Ta(NMe2)5 adsorbed on bare AlN(10-10), undissociated, 0.59 molecules/nm²
functional: RPBE-D3//r2SCAN+rVV10
remark: not checked against measurements; partly dissociated, with a bond stretched by over 18%; at best metastable, as a reacted form is lower in r2SCAN+rVV10
adsorption energy (negative if bound): -2.90 eV

SiH₂Br₂ adsorbate on a hydroxylated α-Al₂O₃(0001) surface with a bridging OH coverage of 15.3 per nm², undissociated, 0.73 molecules/nm²
functional: r2SCAN+rVV10
remark: not checked against measurements
adsorption energy (negative if bound): -0.70 eV

TaCl5 adsorbed on bare TiN(100), coverage 0.86 per nm², intact
functional: vdW-DF2
remark: the same calculation in r2SCAN+rVV10 missed its lab check
adsorption energy (negative if bound): -3.41 eV

Ta(NtBu)(NEt2)3 adsorbed on Si(100)-(2×1), with one OH and one H on each dimer, and every OH on the same side of the row, undissociated, 0.42 molecules/nm²
functional: HSE06-D3//r2SCAN+rVV10
remark: not checked against measurements; at best metastable, as a reacted form is lower in r2SCAN+rVV10
adsorption energy (negative if bound): -1.12 eV

aniline adsorbed on hydroxylated bixbyite In2O3(111), with 3.4 bridging OH per nm², undissociated, 0.56 molecules/nm²
functional: HSE06-D3//r2SCAN+rVV10
remark: not checked against measurements; a bond of the surface opens
adsorption energy (negative if bound): -1.77 eV

Cu(111) with adsorbed SiH₂Cl₂
functional: r2SCAN+rVV10//rev-vdW-DF2
remark: the same calculation in rev-vdW-DF2 missed its lab check
adsorption energy (negative if bound): -0.86 eV
formation energy (against HCl(g), SiH4(g) and H2(g)): -2.52 eV

tBuCOOH adsorbed on amorphous Si2N2O with 1.7 NH2, 3.4 OH and 3.4 NH per nm², undissociated, 0.85 molecules/nm²
functional: ωB97M-V//r2SCAN+rVV10
remark: not checked against measurements; one small patch, and a learned potential made the glass; the surface is metastable, as it has a lower form
adsorption energy (negative if bound): -1.10 eV

Ta(NMe2)5 adsorbed on a free monolayer of MoS2, undissociated, 0.72 molecules/nm²
functional: ωB97M-V//r2SCAN+rVV10
remark: not checked against measurements
adsorption energy (negative if bound): -0.97 eV